Calculated properties

With r²SCAN, we obtain for Ca2AuGa (Amm2, no. 38) a cell volume per atom of 25.8 Å3/atom.